Computed values

Crystal  Symmetry  System  Method  Remark  Result
orthorhombic Hf2W3Ti3Si8  Pmm2, No. 25  -  DFT (PBEsol)  -  N(E) within ~0.4 eV of E_F 0.531 states/eV per atom
tetragonal BaPd2As2  P4/mmm, No. 123  neutral As on the Pd site, 30-atom simulation cell  DFT (r2SCAN)  -  N(E) within ~0.4 eV of E_F 0.350 states/eV per atom
YbTlSSe  R3m  neutral Yb-on-Tl antisite, 28-atom cell  DFT (r2SCAN)  -  N(E) within ~0.4 eV of E_F 1.273 states/eV per atom
orthorhombic Ti8CN3  C222, No. 21  -  DFT (PBEsol)  -  N(E) within ~0.4 eV of E_F 0.503 states/eV per atom
tetragonal Pt2Ru3  I4/mmm, No. 139  Pt-site Pd, -0.8% equibiaxial strain parallel to (001), Pd doping level 25%  LAK  -  N(E) within ~0.4 eV of E_F 1.067 states/eV per atom
B2 CoAl  Pm-3m  -  AM05  doubtful  N(E) within ~0.4 eV of E_F 0.417 states/eV per atom
L12 PtAu3  Pm-3m  -  WC  -  N(E) within ~0.4 eV of E_F 0.443 states/eV per atom
monoclinic Li4In2GaAs  C2/m, No. 12  -  PBE+D3(BJ)  -  N(E) within ~0.4 eV of E_F 0.289 states/eV per atom
hexagonal BaAu5  P6/mmm, No. 191  neutral C interstitial, 36-atom simulation cell  DFT (LDA)  -  N(E) within ~0.4 eV of E_F 0.371 states/eV per atom
tetragonal Ag3Al4  I4/mmm, No. 139  Ag-site Au (next to 12 Ag), Au doping level: 6.67%  r²SCAN+rVV10  -  N(E) within ~0.4 eV of E_F 0.286 states/eV per atom
La2BiO2  I4/mmm  C substituting for O, 25% C  DFT (r2SCAN)  -  N(E) within ~0.4 eV of E_F 0.498 states/eV per atom
cubic Si4Sn3Ge  P-43m, No. 215  Sn-site Sb, Sb doping level: 16.7%  SCAN  -  N(E) within ~0.4 eV of E_F 0.243 states/eV per atom
hexagonal CaGa2GeTe  P63mc, No. 186  neutral Ga on the Te site, 30-atom simulation cell  DFT (PBE)  -  N(E) within ~0.4 eV of E_F 0.247 states/eV per atom
Ta4NbC5  C2/m  Ti substituting for Ta (site 2 of 2), 1 in 12  DFT (PBEsol)  -  N(E) within ~0.4 eV of E_F 0.320 states/eV per atom
cubic EuRu4P12  Im-3, No. 204  neutral interstitial Eu, 34-atom simulation cell  DFT (LDA)  doubtful  N(E) within ~0.4 eV of E_F 0.411 states/eV per atom; spin polarisation of the electronic states near the Fermi level 62.36 %
TiMn2 Laves phase  -  -  DFT (PBE)  -  N(E) within ~0.4 eV of E_F 1.346 states/eV per atom